DFT (r2SCAN) predicts that interstitial O near the interface of amorphous Al2O3 on amorphous InGaZnO4 (5.0 Å into the amorphous Al2O3 from interface 2, bonded to 1 O at charge +2, bonded to 3 Al at charge -2) (remark: one site in one model; a metastable level in HSE06; the glass itself may hold the carrier; not converged with the cell's size; its depth differs with its charge; the same calculation in HSE06 missed its lab check) has a transition level above valence band of amorphous InGaZnO4 (0/-1) of 1.30 eV and a transition level above valence band of amorphous InGaZnO4 (-1/-2) of 1.15 eV.
TASK gives oxygen vacancy with incorporated nitrogen near the interface of amorphous SiO2 on amorphous InGaZnO4, model 2 (at a depth of 0.5 Å in amorphous SiO2 from interface 2) (remark: one site in one model; includes a wider rearrangement of the stack; the same calculation in HSE06 missed its lab check) a transition level above valence band of amorphous InGaZnO4 (+3/+2) of 0.32 eV and a transition level above valence band of amorphous InGaZnO4 (+2/0) of 0.80 eV.
TASK gives interstitial O near the interface of amorphous HfO2 on amorphous InGaZnO4 (6.9 Å into the amorphous InGaZnO4 from interface 2, bonded to 1 In + 1 O + 1 Zn at charge 0, bonded to 1 Ga + 3 Zn at charge -2) (remark: one site in one model; a metastable level in HSE06; the glass itself may hold the carrier; includes a wider rearrangement of the stack; the defect moves or rebonds away from this site; not converged with the cell's size; its depth differs with its charge; the same calculation in HSE06 missed its lab check) a transition level above valence band of amorphous InGaZnO4 (-1/-2) of 0.12 eV.